We ran r2SCAN+rVV10 on a C atom (bonded to 2 O and C) of gaseous pivalic acid (tBuCOOH) (free molecule) and found that its shortest bond length C-O is 1.20 Å, its longest bond length C-O is 1.36 Å and its bond length C-C is 1.52 Å. We ran r2SCAN+rVV10 on a C atom (in C2F3O2, which has no bond to the surface; bonded to 2 O and C) of reacted CF3COOH (split into C2F3O2 (with no bond to the surface) and H (on N)) on β-Si3N4(0001) with 6.0 NH2 and 6.0 NH per nm² (coverage 0.67 per nm²) (remark: other products may be lower) and found that its shortest bond length C-O is 1.23 Å, its longest bond length C-O is 1.26 Å, its bond length C-C is 1.56 Å and its height above the adsorbate-free surface's top heavy atom is 1.7 Å. When a C atom (bonded to 2 O and C) of intact adsorbed acetic acid on hydroxylated monoclinic HfO2(-111), with 2.3 terminal OH and 2.3 bridging OH per nm² (coverage 0.76 per nm²) is calculated with r2SCAN+rVV10 (remark: at best metastable, as a reacted form is lower), the shortest bond length C-O is 1.25 Å, the longest bond length C-O is 1.28 Å, the bond length C-C is 1.49 Å and the height above the adsorbate-free surface's top heavy atom is 1.3 Å. We ran r2SCAN+rVV10 on a C atom (bonded to 2 O and C) of intact adsorbed CF3COOH on O-precovered Ru(0001) (0.25 ML, hcp sites, 2×2) (areal coverage of 0.99 per square nanometer) and found that its shortest bond length C-O is 1.23 Å, its longest bond length C-O is 1.29 Å, its bond length C-C is 1.54 Å and its height above the adsorbate-free surface's top heavy atom is 2.0 Å. We ran r2SCAN+rVV10 on a C atom (in C2HF3O2; bonded to 2 O and C, and to Si of the surface) of reacted CF3COOH (inserted into a surface Si-Si bond) on H-terminated Si(100)-(2×1) (one H per dimer atom) (areal coverage of 0.85 per square nanometer) (remark: other products may be lower) and found that its shortest bond length C-O is 1.40 Å, its longest bond length C-O is 1.41 Å, its bond length C-C is 1.54 Å, its bond length C-Si (to the surface) is 1.97 Å and its height above the adsorbate-free surface's top heavy atom is 1.5 Å. When a C atom (bonded to 2 O, and to Co of the surface) of intact adsorbed CO2 on CoSi2(111) without adsorbates, its outer trilayer consisting of one Co plane between two Si planes (areal coverage of 0.91 per square nanometer) is calculated with r2SCAN+rVV10, the shortest bond length C-O is 1.30 Å, the longest bond length C-O is 1.31 Å, the bond length C-Co (to the surface) is 1.85 Å and the height above the adsorbate-free surface's top heavy atom is 1.1 Å. We ran r2SCAN+rVV10 on a C atom (bonded to 2 O and C, and to N of the surface) of intact adsorbed tBuCOOH on clean TiN(100) (areal coverage of 0.86 per square nanometer) (remark: at best metastable, as a reacted form is lower) and found that its shortest bond length C-O is 1.34 Å, its longest bond length C-O is 1.56 Å, its bond length C-C is 1.55 Å, its bond length C-N (to the surface) is 1.48 Å and its height above the adsorbate-free surface's top heavy atom is 1.8 Å. We ran r2SCAN+rVV10 on a C atom (in C2F3O2; bonded to 2 O and C) of reacted CF3COOH (split into C2F3O2 (on Al) and H (on O)) on Al2O3 (amorphous, 7.2 surface OH per nm²) (areal coverage of 0.90 per square nanometer) (remark: one small patch, and a learned potential made the glass; the surface is metastable, as it has a lower form; other products may be lower) and found that its shortest bond length C-O is 1.24 Å, its longest bond length C-O is 1.26 Å, its bond length C-C is 1.55 Å and its height above the adsorbate-free surface's top heavy atom is 0.7 Å.